Within PBE0-D3(BJ) on r2SCAN+rVV10 geometries, the reaction Si-CH3 + H2S → Si-SH + CH4 of one molecule with one Si-CH3 bond in organosilicate glass (SiCOH) with one methyl group to three Si (modelled as Si30C10O55H30) (at one 1.84 Å bond picked for a low transition state, with the attacked Si bonded to 3 O and 1 C, and the leaving C to 3 H and 1 Si at angles of 111°, 111° and 111° to the bond) (remark: not checked against measurements; the glass is a bond-switching model) is found to have an energy of the pre-reaction complex relative to the gas-phase molecule and the bare glass of -0.41 eV.

The reaction Si-N + HCl → Si-Cl + H-N of one molecule with one Si-N bond in silicon-rich amorphous SiN:H containing 13 at.% hydrogen (modeled as Si$_{52}$N$_{56}$H$_{16}$) (one Si–N bond (1.76 Å) chosen for a low-lying TS, with 3 N and 1 Si around the attacked Si and 3 Si around the leaving N, whose other bonds lie at 106° and 117° to it) was studied in PBE0-D3(BJ) on r2SCAN+rVV10 geometries (remark: not checked against measurements; the glass is a bond-switching model), where its energy of the pre-reaction complex relative to the gas-phase molecule and the bare glass equals -0.48 eV.

Within PBE0-D3(BJ) on r2SCAN+rVV10 geometries, the reaction Si-OH + CH3OH → Si-OCH3 + H2O of one molecule with one Si-OH bond in a-SiO$_{2}$ with OH:Si = 1:6 (Si$_{36}$O$_{75}$H$_{6}$ cell) (at one Si–O–H site with a 115° angle, chosen for a low-energy product, scissile bond 1.62 Å, 4 O on the attacked Si, 1 H and 1 Si on the leaving O) (remark: not checked against measurements; the glass is a bond-switching model) is found to have an energy of the pre-reaction complex relative to the gas-phase molecule and the bare glass of -0.63 eV.

Within PBE0-D3(BJ) on r2SCAN+rVV10 geometries, the reaction Zn-O + H2 → Zn-H + H-O of one molecule with one Zn-O bond in non-crystalline InGaZnO$_{4}$ (at one 1.99 Å bond picked for a low product, with the attacked Zn bonded to 4 O, and the leaving O to 1 Ga, 1 Zn and 1 In at angles of 100° and 116° to the bond) (remark: not checked against measurements; a learned potential made the glass; other bonds change too; the search is unsure in glasses with a metal; includes a lasting rearrangement of the glass) is found to have an energy of the pre-reaction complex relative to the gas-phase molecule and the bare glass of 0.81 eV.

The reaction Si-C + H2S → Si-SH + H-C of one molecule with one Si-C bond in amorphous SiOCN containing 11 atomic percent hydrogen (modeled as Si$_{40}$O$_{40}$N$_{18}$C$_{10}$H$_{14}$) (bond of 1.98 Å with low transition-state and product energies, the attacked Si with 2 O, 1 N, 1 C, the leaving C with 2 H, 2 Si at 97°, 109° and 140° to the bond) was studied in rev-vdW-DF2 on r2SCAN+rVV10 geometries (remark: not checked against measurements; the glass is a bond-switching model; includes a lasting rearrangement of the glass), where its energy of the pre-reaction complex relative to the gas-phase molecule and the bare glass equals 0.25 eV.